First-principles data

With r2SCAN, we obtain for AgPd9Ti2 in No. 123 an interband part of Im ε(ω) at a photon energy of 0.5 eV of 40, an interband part of Im ε(ω) at a photon energy of 0.75 eV of 32, an interband part of Im ε(ω) at a photon energy of 1 eV of 24, an interband part of Im ε(ω) at a photon energy of 1.25 eV of 33, an interband part of Im ε(ω) at a photon energy of 1.5 eV of 49 and an interband part of Im ε(ω) at a photon energy of 2 eV of 35. Calculations on CoNi2Zr in No. 123 with r2SCAN yield an interband part of Im ε(ω) at a photon energy of 3 eV of 25 and an interband part of Im ε(ω) at a photon energy of 5 eV of 7.7. Calculations on Ga4Rh2RuY in No. 166 with r2SCAN yield an interband part of Im ε(ω) at a photon energy of 3 eV of 12 and an interband part of Im ε(ω) at a photon energy of 5 eV of 7.2. Calculations on CCr2 in No. 164 with r2SCAN yield an interband part of Im ε(ω) at a photon energy of 3 eV of 18 and an interband part of Im ε(ω) at a photon energy of 5 eV of 9.5. Calculations on GeNi7P2 in No. 139 with r2SCAN yield an interband part of Im ε(ω) at a photon energy of 3 eV of 8.0 and an interband part of Im ε(ω) at a photon energy of 5 eV of 7.4. Calculations on Bi2In3Mg in No. 141 with r²SCAN+rVV10 yield an interband part of Im ε(ω) at a photon energy of 0.5 eV of 108, an interband part of Im ε(ω) at a photon energy of 0.75 eV of 76, an interband part of Im ε(ω) at a photon energy of 1 eV of 64, an interband part of Im ε(ω) at a photon energy of 1.25 eV of 59, an interband part of Im ε(ω) at a photon energy of 1.5 eV of 44 and an interband part of Im ε(ω) at a photon energy of 2 eV of 29. Calculations on Au2P4Sr3 in No. 12 with r2SCAN yield an interband part of Im ε(ω) at a photon energy of 3 eV of 9.9 and an interband part of Im ε(ω) at a photon energy of 5 eV of 6.1. Calculations on GaGe3La2 in No. 25 with r2SCAN yield an interband part of Im ε(ω) at a photon energy of 0.5 eV of 69, an interband part of Im ε(ω) at a photon energy of 0.75 eV of 51, an interband part of Im ε(ω) at a photon energy of 1 eV of 47, an interband part of Im ε(ω) at a photon energy of 1.25 eV of 41, an interband part of Im ε(ω) at a photon energy of 1.5 eV of 30 and an interband part of Im ε(ω) at a photon energy of 2 eV of 16.